rev-vdW-DF2 predicts that Rh(CH2CHCH2)3 adsorbed on the Rh(211) surface precovered with 7.3 × 10^14 CO/cm² (1.78 nm² cell) (remark: an adsorbed state may be short-lived) has a shortest bond from adsorbate Rh to surface Rh of 2.68 Å, a shortest adsorbate-to-substrate C–Rh bond distance of 2.10 Å, a d_max(Rh-C) within the adsorbate of 2.28 Å and a maximum C-C bond length within the adsorbate of 1.47 Å.